Computed values

* elementary step CH3C(C)CCH3* + O* → CH3C(C)CCH2* + OH* on Ru(0001): harmonic transition-state theory on rev-vdW-DF2 (remark: this method missed its lab check on barriers) log10 of the forward rate constant in site⁻¹ s⁻¹ at 200 °C and unit coverages -0.5, log10 of the forward rate constant in site⁻¹ s⁻¹ at 300 °C and unit coverages 1.8, log10 of the forward rate constant in site⁻¹ s⁻¹ at 400 °C and unit coverages 3.4, log10 k_b (s⁻¹ per site, unit coverages) at 300 °C 5.1
* bimolecular surface reaction of Al(CH3)3Br and MoO2Br adsorbates to Al(CH3)2Br and MoO2(CH3)Br adsorbates on the (110) face of molybdenum: harmonic transition-state theory on RPBE//rev-vdW-DF2 (remark: an adsorbate has partly split; a pose with a barely broken bond is lower; the path may rise further; only an estimate, as no saddle converged; a reactant or product has no intact minimum; further bonds break past the saddle) log10 of the forward rate constant in site⁻¹ s⁻¹ at 200 °C and unit coverages 2.2, log10 of the forward rate constant in site⁻¹ s⁻¹ at 300 °C and unit coverages 3.9, log10 of the forward rate constant in site⁻¹ s⁻¹ at 400 °C and unit coverages 5.1